DFT results

Compound  Case  Functional  Remark  Result
isolated neutral O–Ar atom pair  lowest electronic state obtained, classical binary collision, repulsive part of the potential only, energy in the centre-of-mass frame  scalar-relativistic ωB97M-V  not checked against measurements  cross section for momentum transfer at an energy of 100 eV 2.04 Å²; cross section for momentum transfer at an energy of 300 eV 1.21 Å²; cross section for momentum transfer at an energy of 1000 eV 0.529 Å²; cross section for momentum transfer at an energy of 3000 eV 0.209 Å²
isolated neutral F–Sc atom pair  lowest electronic state obtained, classical binary collision, repulsive part of the potential only, energy in the centre-of-mass frame  scalar-relativistic ωB97M-V  not checked against measurements  cross section for momentum transfer at an energy of 100 eV 2.19 Å²; cross section for momentum transfer at an energy of 300 eV 1.27 Å²; cross section for momentum transfer at an energy of 1000 eV 0.613 Å²; cross section for momentum transfer at an energy of 3000 eV 0.249 Å²
an isolated pair of neutral Cu and Y atoms  lowest electronic state found, classical scattering by the repulsive part of the potential, by centre-of-mass energy  scalar-relativistic PBE0  not checked against measurements  cross section for momentum transfer at an energy of 100 eV 3.83 Å²; cross section for momentum transfer at an energy of 300 eV 2.41 Å²; cross section for momentum transfer at an energy of 1000 eV 1.37 Å²; cross section for momentum transfer at an energy of 3000 eV 0.725 Å²
an isolated pair of neutral Si and V atoms  lowest electronic state found, classical scattering by the repulsive part of the potential, by centre-of-mass energy  scalar-relativistic ωB97M-V  not checked against measurements  cross section for momentum transfer at an energy of 100 eV 3.08 Å²; cross section for momentum transfer at an energy of 300 eV 1.82 Å²; cross section for momentum transfer at an energy of 1000 eV 0.817 Å²; cross section for momentum transfer at an energy of 3000 eV 0.365 Å²
isolated neutral Ni–Ga atom pair  lowest electronic state obtained, classical binary collision, repulsive part of the potential only, energy in the centre-of-mass frame  scalar-relativistic r2SCAN  not checked against measurements  cross section for momentum transfer at an energy of 100 eV 3.53 Å²; cross section for momentum transfer at an energy of 300 eV 2.23 Å²; cross section for momentum transfer at an energy of 1000 eV 1.19 Å²; cross section for momentum transfer at an energy of 3000 eV 0.602 Å²
isolated neutral Re–Pb atom pair  lowest electronic state obtained, classical binary collision, repulsive part of the potential only, energy in the centre-of-mass frame  scalar-relativistic MP2  not checked against measurements; less sure, as one determinant describes the pair poorly  cross section for momentum transfer at an energy of 100 eV 6.05 Å²; cross section for momentum transfer at an energy of 300 eV 3.96 Å²
isolated neutral Cd–Tl atom pair  lowest electronic state obtained, classical binary collision, repulsive part of the potential only, energy in the centre-of-mass frame  scalar-relativistic CCSD(T)  not checked against measurements  cross section for momentum transfer at an energy of 100 eV 5.88 Å²; cross section for momentum transfer at an energy of 300 eV 3.87 Å²
an isolated pair of neutral Fe and Zr atoms  lowest electronic state found, classical scattering by the repulsive part of the potential, by centre-of-mass energy  scalar-relativistic LDA  not checked against measurements  cross section for momentum transfer at an energy of 100 eV 3.44 Å²; cross section for momentum transfer at an energy of 300 eV 2.29 Å²; cross section for momentum transfer at an energy of 1000 eV 1.34 Å²; cross section for momentum transfer at an energy of 3000 eV 0.696 Å²